Calculated properties

| compound | space group | system | theory | remark | surface energy [J/m²] | experiment |
|---|---|---|---|---|---|---|
| Sr2Cu2HfS5 | C2/m | (31-1) face | r2SCAN | - | 0.5 | - |
| Nd8AlCr7O24 | P-1 | (02-3) face | r²SCAN+U | - | 1.6 | - |
| KSrTa2O6 | P4/mmm | (001) face | r²SCAN+rVV10 | - | 1.3 | - |
| CaAu3Sn2 | Pnma | (010) face | r2SCAN | perhaps lowered by a distortion | 0.7 | - |
| beta-silver(I) carbonate | - | (10-10) face | r2SCAN | - | 0.6 | - |
| PtTa11N12 | R32 | (01-12) face | r2SCAN | - | 2.2 | - |
| Ga2SnS | I-42d | (100) face | r2SCAN | - | 0.6 | - |
| Zr2Cr4Si5 | Ibam | (011) face | r2SCAN | - | 1.9 | - |
| Y3Au4Al7 | Immm | (100) face | r2SCAN | - | 1.4 | - |
| CaMg3O4 | Cmmm | (010) surface | r2SCAN | - | 0.9 | - |
| Ni5SiB | P4/nbm | (101) face, non-spin-polarized | r2SCAN | - | 2.3 | - |
| Sc2GeS | I4_1/amd | (100) face | r²SCAN+rVV10 | - | 0.9 | - |
| L11 NiCu | R-3m | (01-12) surface | r²SCAN+rVV10 | - | 2.2 | - |
| ZrSI | Pmmn | (001) face | r²SCAN+rVV10 | - | 0.1 | - |
| cubic PbTiO3 | Pm-3m | (310) surface | r2SCAN | - | 0.9 | - |
| TiBi | P4/nmm | (001) face | rev-vdW-DF2 | - | 0.2 | - |
| BaTm2Te4 | Pnma | (111) face | r2SCAN | - | 0.6 | - |
| GeNbTe6 | Pm | (001) face | r²SCAN+D4 | - | 0.2 | - |
| CoIn4 | P4/mmm | (110) face, non-spin-polarized | r2SCAN | - | 0.9 | - |
| ErAgSn | P6_3mc | (10-13) face | r²SCAN+rVV10 | - | 1.4 | - |
| Zr6FeGa2 | P-62m | (11-20) face | r2SCAN | - | 1.6 | - |
| SrAs2S4 | P1 | (010) surface | r2SCAN | - | 0.3 | - |
| Cu16Cd8Sn7RuTe16S16 | Fmm2 | (001) face | r²SCAN+rVV10 | - | 0.5 | - |
| antifluorite magnesium germanide | Fm-3m | (331) face | r²SCAN+rVV10 | - | 0.9 | - |
| Ta2ZnGa2Al3 | P-4m2 | (101) face | r2SCAN | - | 1.9 | - |
| Ti3Se4 | P63/m | (11-20) surface | r2SCAN | - | 0.6 | - |
| cubic tantalum monocarbide | - | (100) face | r2SCAN | - | 1.7 | TaC (phase not stated): mean surface energy 1.29 J/m² (1373 K) |
| NiGeSi | F-43m | (110) face, non-spin-polarized | RPBE | - | 0.8 | - |
| ZrSi2O6 | C2/c | (100) face | r2SCAN | - | 1.0 | - |
| BaSr2SiO5 | I4/mcm | (111) face | r2SCAN | - | 1.1 | - |
| austenite (iron) | - | (111) face | r2SCAN | - | 2.4 | Fe (γ, Fm-3m): mean surface energy 2.15 J/m² (high temperature, printed temperature unit doubtful) |
| LiCaAlF6 | P-31c | (10-11) surface | r2SCAN | - | 0.7 | - |